- gaseous VI: ωB97M(2)//PBE0-D3(BJ) energy of the broken-symmetry triplet relative to the quintet 62.5 kJ/mol
- gaseous RuO: ωB97M(2)//PBE0-D3(BJ) (remark: spin-orbit coupling is treated only roughly) energy of the broken-symmetry triplet relative to the quintet 47.9 kJ/mol, energy of the broken-symmetry singlet relative to the quintet 68.1 kJ/mol
- gaseous RuBr2: ωB97M-V//PBE0-D3(BJ) (remark: spin-orbit coupling is treated only roughly) energy of the broken-symmetry triplet relative to the quintet 78.5 kJ/mol
- gaseous CoBr3: r2SCAN-D4//PBE0-D3(BJ) energy of the broken-symmetry triplet relative to the quintet 90.9 kJ/mol
- gaseous MoO: ωB97M(2)//PBE0-D3(BJ) energy of the broken-symmetry triplet relative to the quintet 20.6 kJ/mol, energy of the broken-symmetry singlet relative to the quintet 52.6 kJ/mol
- gaseous WI2: ωB97M-V//PBE0-D3(BJ) energy of the broken-symmetry triplet relative to the quintet 52.3 kJ/mol
- gaseous RuF2: r2SCAN-D4//PBE0-D3(BJ) (remark: spin-orbit coupling is treated only roughly) energy of the broken-symmetry triplet relative to the quintet 63.2 kJ/mol
- gaseous NbI: PBE0-D3(BJ) energy of the broken-symmetry triplet relative to the quintet 67.5 kJ/mol
- gaseous CoCl3: ωB97M-V//PBE0-D3(BJ) energy of the broken-symmetry triplet relative to the quintet 85.1 kJ/mol
- gaseous RuI2: ωB97M-V//PBE0-D3(BJ) (remark: spin-orbit coupling is treated only roughly) energy of the broken-symmetry triplet relative to the quintet 78.9 kJ/mol